Formula & Symmetry & Method & Result \\
\hline
Ba4SeSI2 & P2/m & r2SCAN+rVV10 & distance between the nearest barium and sulfur atoms 3.14 Å; distance between the nearest barium and selenium atoms 3.21 Å; distance between the nearest barium and iodine atoms 3.51 Å \\
Pt3Au2Ga8 & Cmmm & r2SCAN meta-GGA & distance between the nearest gold and gallium atoms 2.56 Å; distance between the nearest platinum and gallium atoms 2.59 Å \\
C6H6BrCuNO4 & P21/c & r2SCAN+rVV10 & distance between the nearest hydrogen and oxygen atoms 0.98 Å; distance between the nearest hydrogen and carbon atoms 1.08 Å; distance between the nearest carbon and oxygen atoms 1.24 Å; distance between the nearest nitrogen and oxygen atoms 1.32 Å; distance between the nearest nitrogen and carbon atoms 1.35 Å; distance between the nearest copper and oxygen atoms 1.93 Å \\
Ni2Pt9In & P4/mmm & r2SCAN meta-GGA & distance between the nearest nickel and platinum atoms 2.71 Å; smallest platinum–platinum separation d_min 2.71 Å; distance between the nearest platinum and indium atoms 2.76 Å \\
La5RuAg4 & P4/mmm & r2SCAN meta-GGA & distance between the nearest lanthanum and ruthenium atoms 3.10 Å; distance between the nearest lanthanum and silver atoms 3.27 Å \\
C24H38Br2NiO2P2 & P-1 & r2SCAN+rVV10 & distance between the nearest hydrogen and carbon atoms 1.08 Å; distance between the nearest carbon and oxygen atoms 1.38 Å; distance between the nearest phosphorus and oxygen atoms 1.64 Å; distance between the nearest nickel and phosphorus atoms 2.21 Å; distance between the nearest nickel and bromine atoms 2.30 Å \\
La3In2Al2 & C2/m & r2SCAN meta-GGA & smallest aluminum–aluminum separation d_min 2.58 Å; distance between the nearest indium and aluminum atoms 2.75 Å; distance between the nearest lanthanum and aluminum atoms 3.27 Å \\
La2Y5Sc2 & P-1 & r2SCAN meta-GGA & distance between the nearest lanthanum and scandium atoms 3.45 Å; distance between the nearest yttrium and scandium atoms 3.49 Å; smallest yttrium–yttrium separation d_min 3.53 Å \\
BaAuAl2Ge & I4mm & r2SCAN meta-GGA & distance between the nearest gold and aluminum atoms 2.56 Å; distance between the nearest aluminum and germanium atoms 2.74 Å; distance between the nearest barium and germanium atoms 3.37 Å \\
Co4Cu & I4/m & r2SCAN meta-GGA & smallest cobalt–cobalt separation d_min 2.45 Å; distance between the nearest cobalt and copper atoms 2.49 Å \\
CsZnSnCl5 & C2/c & r2SCAN+rVV10 & distance between the nearest zinc and chlorine atoms 2.27 Å; distance between the nearest tin and chlorine atoms 2.70 Å; distance between the nearest cesium and chlorine atoms 3.31 Å \\
RbKZn2BiAs & P3m1 & r2SCAN+rVV10 & distance between the nearest zinc and arsenic atoms 2.57 Å; distance between the nearest zinc and bismuth atoms 2.58 Å; distance between the nearest potassium and zinc atoms 3.53 Å; distance between the nearest rubidium and arsenic atoms 3.67 Å \\
Li4YbN2 & I41/amd & r2SCAN meta-GGA & distance between the nearest lithium and nitrogen atoms 1.87 Å; distance between the nearest ytterbium and nitrogen atoms 2.41 Å \\
Sr2MgAl2 & Immm & r2SCAN meta-GGA & smallest aluminum–aluminum separation d_min 2.84 Å; distance between the nearest magnesium and aluminum atoms 2.90 Å; distance between the nearest strontium and aluminum atoms 3.48 Å \\
Rb4LiNp3O12 & I4/mmm & r2SCAN+U & distance between the nearest neptunium and oxygen atoms 1.88 Å; distance between the nearest lithium and oxygen atoms 2.43 Å; distance between the nearest rubidium and oxygen atoms 3.05 Å \\
Tl3ZnBr5 & I4/mcm & r2SCAN+rVV10 & distance between the nearest zinc and bromine atoms 2.40 Å; distance between the nearest thallium and bromine atoms 3.25 Å \\
MnSn2(BO3)2 & C2/m & r2SCAN+U+rVV10 & distance between the nearest boron and oxygen atoms 1.37 Å; distance between the nearest manganese and oxygen atoms 2.15 Å; distance between the nearest tin and oxygen atoms 2.15 Å \\
C11H17NO & C2 & r2SCAN+rVV10 & distance between the nearest hydrogen and oxygen atoms 1.01 Å; distance between the nearest carbon and hydrogen atoms 1.08 Å; smallest carbon–carbon separation d_min 1.39 Å; distance between the nearest carbon and nitrogen atoms 1.46 Å \\
Na5CoH8 & Cmmm & r2SCAN meta-GGA & distance between the nearest cobalt and hydrogen atoms 1.55 Å; distance between the nearest sodium and hydrogen atoms 2.25 Å \\
Zr5IrCu4 & P4/mmm & r2SCAN meta-GGA & distance between the nearest zirconium and copper atoms 2.82 Å; distance between the nearest zirconium and iridium atoms 2.83 Å \\
Ti2VPt & Ama2 & r2SCAN meta-GGA & distance between the nearest titanium and vanadium atoms 2.46 Å; smallest titanium–titanium separation d_min 2.47 Å; distance between the nearest titanium and platinum atoms 2.75 Å \\
Y4GaS3 & I4/mmm & r2SCAN meta-GGA & distance between the nearest yttrium and gallium atoms 2.81 Å; distance between the nearest yttrium and sulfur atoms 2.81 Å \\
Zr4CON2 & P2/m & r2SCAN meta-GGA & distance between the nearest zirconium and nitrogen atoms 2.24 Å; distance between the nearest zirconium and carbon atoms 2.29 Å; distance between the nearest zirconium and oxygen atoms 2.36 Å \\
K2HgCl2F2 & Pbam & r2SCAN meta-GGA & distance between the nearest mercury and fluorine atoms 2.35 Å; distance between the nearest mercury and chlorine atoms 2.66 Å; distance between the nearest potassium and fluorine atoms 2.73 Å \\
Ti3Pd2In3 & P-62m & r2SCAN meta-GGA & distance between the nearest titanium and palladium atoms 2.72 Å; distance between the nearest palladium and indium atoms 2.88 Å \\
Nb5Si & Cmmm & r2SCAN meta-GGA & smallest niobium–niobium separation d_min 2.77 Å; distance between the nearest niobium and silicon atoms 2.79 Å \\
Sr(NH3)2I2 & C2/m & r2SCAN+rVV10 & distance between the nearest nitrogen and hydrogen atoms 1.02 Å; distance between the nearest strontium and nitrogen atoms 2.63 Å; distance between the nearest hydrogen and iodine atoms 2.83 Å \\
Ba3Ac2UAs6 & C2/m & r2SCAN+rVV10 & distance between the nearest uranium and arsenic atoms 2.82 Å; distance between the nearest actinium and arsenic atoms 3.17 Å; distance between the nearest barium and arsenic atoms 3.27 Å \\
HoSnGe & Cmcm & r2SCAN meta-GGA & smallest germanium–germanium separation d_min 2.62 Å; smallest tin–tin separation d_min 2.92 Å; distance between the nearest holmium and germanium atoms 3.01 Å \\
Ca3Zn3Al & Cmcm & r2SCAN meta-GGA & smallest zinc–zinc separation d_min 2.60 Å; distance between the nearest zinc and aluminum atoms 2.62 Å; distance between the nearest calcium and zinc atoms 3.08 Å \\
SrNi2Sn & R-3m & r2SCAN meta-GGA & distance between the nearest nickel and tin atoms 2.53 Å; distance between the nearest strontium and nickel atoms 2.95 Å \\
La2MgIr4P3 & P-4m2 & r2SCAN meta-GGA & distance between the nearest iridium and phosphorus atoms 2.31 Å; distance between the nearest magnesium and iridium atoms 2.61 Å; distance between the nearest lanthanum and iridium atoms 3.06 Å \\